* cubic diamond (C), Mg_C–S_C complex: hybrid DFT (HSE06) (remark: another spin is within 0.1 eV) total spin moment for q = +2 0 Bohr magnetons